Calculated properties

Formula	Case	Theory	Remark	Infrared intensity (per cell, field normal to the surface) [km/mol]
otherwise H-terminated Si(110)	band of the Si-H stretch of SiH bonded to Si (one mode per cell) at the reacting site after the step SiH2CH3* → SiH* + CH4(g) (at two bonded surface atoms (Si-SiH2CH3 and Si-H)), in-plane cell area of 1.3 nm²	rev-vdW-DF2	not checked against measurements; the product may have lower forms	6.8
Ir(111)-(2×2)-O (fcc hollow, 1/4 ML)	band of the skeletal bend at C bonded to three C and Pt (the higher in wavenumber of 2 such; 2 modes per cell) at the reacting site after the step Pt(MeCp)Me3 → C9H15Pt* + H* (Pt(MeCp)Me3 dissociates at a C-H bond of the ring's methyl), in-plane cell area of 1.0 nm²	r²SCAN+rVV10	not checked against measurements; the product may have lower forms	5.6